With HISS, we obtain for VTaO4 in F222 (remark: not the ground state) a largest spin moment on one atom of 1.642 μB.
Calculations on Mo₄W₃Ta in Pmmm (+1.5% biaxial strain in the (100) plane) with PET-OMat-S (machine-learned potential) yield a volume of 17 Å³/atom.
Calculations on SbRh₃ in Pm3̄m (+2.4% biaxial strain in the (001) plane, other dimensions held) with HSE06 yield a density of states within about 0.2 eV of the Fermi level of 0.259 states/eV per atom, a mean Fermi velocity of 4.854 10⁵ m/s, an energy relative to the unstrained cell of 27.07 meV/atom and a mean in-plane stress, positive in tension of 11.38 GPa.
With PBEsol, we obtain for ordered Mg₀.₅Cd₀.₅S₀.₅Se₀.₅ in Pmm2 an elastic Debye temperature of 227.9 K.